First-principles data

With HSE06+D3, we obtain for LuW₇S₁₆ [R3m, no. 160] (remark: the magnetic order is undecided) a magnetic moment per atom of 0.00 Bohr magnetons per atom.
With r2SCAN meta-GGA, we obtain for Cu2InAlSe3S [P1] a magnetic moment per atom of 0.00 Bohr magnetons per atom.
With r2SCAN meta-GGA, we obtain for NaLiZnO₂ [C2/m, no. 12] a magnetic moment per atom of 0.00 Bohr magnetons per atom.
Calculations on Sc₇In₈RuF₄₈ [R3̄, no. 148] with r2SCAN meta-GGA (remark: the magnetic order is undecided) yield a magnetic moment per atom of 0.02 Bohr magnetons per atom.